Calculated properties

DFT (PBEsol) run on Pt (space group Fm-3m), Re_Pt at the 60° 1/2⟨110⟩ dislocation, Burgers vector b = 1/2⟨110⟩, ξ = ⟨110⟩, glide on (111), linear defect density of 1 per 8.3 Å finished: distance from Re to its nearest atom (in the bulk) = 2.73 Å, Löwdin charge of Re (in the bulk) = 0.22 e